DFT results

DFT-r2SCAN run on MgAl2SiN4 [Pmn21], temperature: 300 finished: lattice thermal conductivity along c at 300 K by the Boltzmann equation in r2SCAN = 107.44 W/(m K)
DFT-r2SCAN run on Cd4Al6O12Te [I-43m], (110) surface finished: ionization potential = 5.3 eV